Computed values

Formula; Symmetry; Case; Functional; Remark; Result
gas-phase dissociation InEtCl⁻ → InCl + C2H5⁻; -; -; ωB97M-V//ωB97X-D3(BJ); not checked against measurements; dissociation energy at 0 K 2.74 eV
SiH2CH3 adsorbed on Si-terminated TiSi(210) (axes b < c < a); -; -; rev-vdW-DF2; -; "net Bader charge on the adsorbate -0.37 e; work function change on adsorption (one adsorbate per 0.97 nm²) -0.55 eV; highest harmonic wavenumber of the adsorbate 3037 cm-1"
m-ZrO₂; -; (Oᵢ–Oᵢ) defect complex, charge +1, spin 1/2, about C1 symmetry, nucleus: O with 1 O at 1.36 Å and 3 Zr at 2.20 to 2.39 Å, 1.36 Å from the atom with the most spin; HSE06; -; net p spin on the atom (in its PAW sphere) 0.132 electrons
non-crystalline HfO₂ carrying 6.7 OH per nm² of surface; -; "surface Hf atom (bonded to 6 O, and to O of the adsorbate; 3.2 Å below the adsorbate-free surface's top heavy atom) beside reacted HCOOH (split into CHO2 (on Hf) and H (on O)), coverage 0.84 per nm²"; HSE06 ΔSCF on r2SCAN+rVV10 geometries; "its lab check passed, but had no case like this; one small patch, and a learned potential made the glass; other products may be lower; less sure for a transition metal in a compound"; core-level Hf 4f7/2 binding-energy shift (relative to the substrate's own line) 0.21 eV
electron-induced heterolytic cleavage of gas-phase PtF into the Pt cation and the F anion; -; -; B2GP-PLYP-D3(BJ)//ωB97X-D3(BJ); "not checked against measurements; includes a large, rough spin-orbit shift"; thermochemical threshold energy at 0 K 8.99 eV
the reaction SiH2CH3* → CH3* + SiH2* on Si-terminated TaSi2(10-12); -; -; RPBE//rev-vdW-DF2; -; activation barrier from the adsorbed reactant 0.96 eV
SiH₃CH₂CHCH₂* ⟶ SiH₂CH₂CHCH₂* + H* at the Si-terminated (011) facet of PtSi (lattice constants b < a < c); -; -; harmonic transition-state theory on r2SCAN+rVV10//rev-vdW-DF2; "the same calculation in rev-vdW-DF2 missed its lab check on barriers; the saddle has no imaginary mode on a rigid slab; the barrier may be too low, as DFT didn't follow the whole path"; "log10 of the forward rate constant in s⁻¹ (200 °C) 8.0; log10 of the forward rate constant in s⁻¹ (300 °C) 8.6; log10 of the forward rate constant in s⁻¹ (400 °C) 9.0; log10 of the backward rate constant in s⁻¹ (300 °C, per site at unit coverages) -0.2; log10 of the reaction probability per collision from the gas (300 °C) 0.0"
bare Si₀.₅Ge₀.₅(100) in the p(2×2) buckled-dimer reconstruction; -; PH3 adsorbed, 1.22 nm² cell; r2SCAN+rVV10; one random arrangement of the alloy; shortest distance from the molecule's P to the surface's Si 2.29 Å
beta-Si3N4; P63/m; interstitial N, charge -2, spin 1/2, about C1 symmetry, nucleus: Si with 5 N at 1.77 to 1.86 Å, 1.79 Å from the atom with the most spin; r2SCAN on HSE06 geometries; "this charge is never the stable one; the isotropic part lacks core polarization"; "isotropic ²⁹Si hyperfine coupling a 36.4 MHz; axial ²⁹Si hyperfine coupling b (A∥ = a + 2b) -3.39 MHz"
gas-phase dissociative electron attachment e⁻ + AlCl2(dmae) → AlCl(dmae)⁻ + Cl; -; dmae: 2-dimethylaminoethoxo; B2GP-PLYP-D3(BJ)//ωB97X-D3(BJ); not checked against measurements; thermochemical threshold energy at 0 K 4.44 eV
CH₂NCH₂* on Hf/N-terminated HfN(100); -; -; rev-vdW-DF2; the program warned about an electronic state; "net Bader charge on the adsorbate -0.73 e; work function change on adsorption (one adsorbate per 1.03 nm²) 0.11 eV; highest harmonic wavenumber of the adsorbate 3081 cm-1"
clean GaP(001)-2×4 with mixed dimers; -; reaction InCH3(g) → InCH3* (adsorption of a growth species), 2.36 nm² cell; HSE06-D3(BJ)//r2SCAN+rVV10; "a bond of the slab itself opens; its k-points omit Γ, so the gap may be too wide"; "calculated gap of the thin slab with its surface states (before adsorption) 1.94 eV; highest occupied level of the slab (before adsorption, relative to vacuum) -5.05 eV; lowest unoccupied level of the slab (before adsorption, relative to vacuum) -3.11 eV; calculated gap of the thin slab with its surface states (with the molecule adsorbed) 1.79 eV; highest occupied level of the slab (with the molecule adsorbed, relative to vacuum) -4.92 eV; lowest unoccupied level of the slab (with the molecule adsorbed, relative to vacuum) -3.13 eV"
amorphous In-Ga-Zn-O (In:Ga:Zn = 1:1:2); -; "O atom (bonded to 1 In, 1 Ga and 1 Zn; 3.83 Å from the defect) at interstitial H (charge -1; as H on metal; nearest metals In at 1.8 Å, In at 2.0 Å, In at 2.9 Å, Zn at 3.0 Å and Zn at 3.0 Å)"; r²SCAN; "not checked against measurements; a learned potential made the glass; usually not the lowest form at this charge; includes a lasting rearrangement of the glass; without the cell's charged background, about 0.2 eV higher per unit of positive charge; with the core hole its sign may differ"; "initial-state O 1s binding-energy shift (relative to its element's mean in the defect-free film) -0.62 eV; initial-state O 1s binding-energy shift (relative to the same atom without the defect) 0.10 eV"
HCHO on a clean germanium (100) surface, p(2×2) reconstruction with asymmetric (buckled) dimers; -; coverage 0.78 per nm², intact; HSE06-D3//r2SCAN+rVV10; the same calculation in r2SCAN+rVV10 missed its lab check; adsorption energy (negative if bound) -1.28 eV
the Σ3 (111)[1-10] symmetric tilt grain boundary in CsCl-type NiAl; -; -; RPBE; not checked against measurements; work of separation 3.02 J/m²
a-InGaZnO₄ obtained at a quenching rate of 270 K ps⁻¹; -; "Ga atom (with a share of the trapped electrons; neighbours O at 1.87, 1.91 and 1.91 Å; nearest metal In at 2.88 Å; 1.59 Å from the defect) at an O vacancy (charge 0; the missing O was bonded to 2 In, 1 Ga and 1 Zn; nearest metals Ga at 1.6 Å, In at 1.9 Å, Zn at 2.0 Å, In at 2.3 Å and In at 3.6 Å)"; LAK on r2SCAN geometries; "such values missed their lab check; a learned potential made the glass"; "quadrupole coupling C_Q of ⁷¹Ga 14.8 MHz; field-gradient asymmetry η 0.68"
amorphous In-Ga mixed oxide with a molar In-to-Ga ratio of 1:2; -; "O atom (bonded to 1 In and 2 Ga; 2.72 Å from the defect) at an O vacancy holding one H (charge -1; as H on metal; the missing O was bonded to 4 In; nearest metals In at 2.0 Å, In at 2.1 Å, In at 2.2 Å, In at 2.8 Å and Ga at 3.3 Å)"; r²SCAN; "such values missed their lab check; a learned potential made the glass; metals trap two of the electrons, and in HSE06 such forms are almost never as stable as charge +1; the sign means little, as η is near 1"; "quadrupole coupling C_Q of ¹⁷O -4.42 MHz; field-gradient asymmetry η 0.96"
HCOO adsorbed on Rh(211); -; 1.07 nm² cell; r2SCAN+rVV10//rev-vdW-DF2; the slab's lower magnetic state isn't used; "mean formation energy per adsorbate (0.9 per nm², against H2O(g), CH4(g) and H2(g)) 0.77 eV; mean formation energy per adsorbate (2.8 per nm², against H2O(g), CH4(g) and H2(g)) 0.80 eV; mean formation energy per adsorbate (3.7 per nm², against H2O(g), CH4(g) and H2(g)) 0.89 eV; mean formation energy per adsorbate (4.7 per nm², against H2O(g), CH4(g) and H2(g)) 0.94 eV; mean formation energy per adsorbate (5.6 per nm², against H2O(g), CH4(g) and H2(g)) 0.97 eV; mean formation energy per adsorbate (6.6 per nm², against H2O(g), CH4(g) and H2(g)) 1.12 eV"
one zinc atom on a free-standing graphene sheet with a 21.8° tilt boundary of 5- and 7-membered carbon rings; -; -; HSE06+rVV10 on r2SCAN+rVV10 geometries; the same calculation in r2SCAN+rVV10 missed its lab check; "binding energy (at its deepest site, against the free atom, positive if bound) 0.15 eV; energy relative to the free atom (at the transition state for passing through) 7.65 eV; energy relative to an adatom on the pristine sheet (at its deepest site) 0.00 eV; energy relative to an adatom on the pristine sheet (at the transition state for passing through) 7.80 eV"
reaction Rh(C2H4)2(Cp)* → Rh(cyclo[CCHCHCHCH])(C2H4)2* + H* on Si-terminated MnP-type RhSi(011) (axes b < a < c); -; -; harmonic transition-state theory on RPBE//rev-vdW-DF2; -; "log10 of the backward rate constant in s⁻¹ (300 °C, per site at unit coverages) 5.5; log10 of the reaction probability per collision from the gas (300 °C) -13.5"
Si–F cleavage through HF-assisted water attack on SiH₃-F in aqueous solution; -; 3 further explicit waters, etchant at 1 mol/L, associative path; ωB97M-V/SMD//B3LYP-D4; this method missed its lab check; "Gibbs energy barrier at 25 °C (largest rise from the reactants or any minimum reached first) 63.6 kJ/mol; log10 of the Eyring rate per bond in s⁻¹ (25 °C, 1 mol/L of etchant) 1.7; log10 of the second-order Eyring rate constant per bond in L mol⁻¹ s⁻¹ (25 °C, dilute limit) 1.7"
gas-phase ligand exchange between TiF₄ and Si₂H₆ to form TiHF₃ and SiH₃SiH₂F; -; -; transition-state theory with Eckart tunneling on PW6B95-D3(BJ)//ωB97X-D3(BJ); not checked against measurements; "log10 of the rate constant in cm³ molecule⁻¹ s⁻¹ (100 °C, high-pressure limit) -28.1; log10 of the rate constant in cm³ molecule⁻¹ s⁻¹ (200 °C, high-pressure limit) -25.0; log10 of the rate constant in cm³ molecule⁻¹ s⁻¹ (300 °C, high-pressure limit) -23.0; log10 of the rate constant in cm³ molecule⁻¹ s⁻¹ (400 °C, high-pressure limit) -21.6"
amorphous In-Zn oxide (In:Zn = 1:2); -; "O atom (bonded to 2 In and 2 Zn; 3.15 Å from the defect) at an O vacancy (charge 0; the missing O was bonded to 1 In and 3 Zn; nearest metals In at 1.3 Å, Zn at 1.7 Å, Zn at 2.4 Å, Zn at 2.6 Å and Zn at 3.5 Å)"; r²SCAN; "such values missed their lab check; a learned potential made the glass"; "quadrupole coupling C_Q of ¹⁷O 1.77 MHz; field-gradient asymmetry η 0.56"
gas-phase reaction BiMe2(OEt) → BiMe2 + OEt; -; -; ωB97M-V//PBE0-D3(BJ); not checked against measurements; "bond dissociation enthalpy at 298 K 244.5 kJ/mol; Gibbs energy of reaction at 298 K and 1 bar 191 kJ/mol; Gibbs energy of reaction at 500 K and 1 bar 153 kJ/mol; Gibbs energy of reaction at 700 K and 1 bar 115 kJ/mol"